DFT results

## Nb2RhCo [P4/mmm], neutral niobium vacancy (V_{Nb}), 32-atom cell, chemical potentials of the pure elements
DFT-PBEsol results
remark: doubtful
ΔE_f: 2.03 eV